Calculated properties

formula & theory & remark & result \\
\hline
TiO$_2$ (110) [P4$_2$/mnm] covered by NaLuS$_2$ (0001) & r²SCAN+rVV10 with HSE06 band edges & - & valence band offset ΔE$_v$ (positive if lower in TiO$_2$) 2.60 eV; conduction band offset ΔE$_c$ (positive if lower in TiO$_2$) 2.47 eV \\
Sm on CdTe (001) & r²SCAN with HSE06 band edges & this method failed a lab check: a barrier's change between two contacts on one III–V crystal; this method failed a lab check: a barrier's change between two nitrides or other such compounds on Si or Ge; 4f levels left out & n-type Schottky barrier height -0.200 eV; p-type Schottky barrier height 1.44 eV \\